r2SCAN+rVV10 run on vacuum-separated HfO2 (001) slab containing 2 cation planes and constructed from the non-centrosymmetric orthorhombic structure (space group Pca2_1), polar axis c, with 1 × (OH⁻ added on the positive face and H⁺ added on the negative face) per 26 Å² cell (remark: not checked against measurements; sensitive to the arrangement of H; the k-mesh can miss a band edge) finished: ionization potential E_vac − E_VBM at the positively polarized surface = 6.70 eV, ionization potential of the negatively polarized surface = 6.38 eV, electron affinity of the positive polar surface = 2.67 eV, electron affinity of the negative polar surface = 2.35 eV, calculated bandgap (counting any surface states) = 4.03 eV